DFT results

| formula | case | theory | remark | result |
|---|---|---|---|---|
| PhSH adsorbed on dried amorphous SiO2, with strained, exposed Si and 1.4 free OH per nm² | molecular adsorption, coverage 0.69 nm⁻² | r²SCAN+rVV10 | one small patch, and a learned potential made the glass; the surface is metastable, as it has a lower form | net Bader charge on the adsorbate 0.11 e; vacuum level shift on adsorption -0.73 eV |
| Si2H6 on the Ge(100)-(2×1):Cl surface, one Cl on every dimer atom | molecular adsorption, coverage 0.78 nm⁻² | r²SCAN+rVV10 | at best metastable, as a reacted form is lower in r2SCAN+rVV10; some Bader basins are ill defined | net Bader charge on the adsorbate 0.01 e |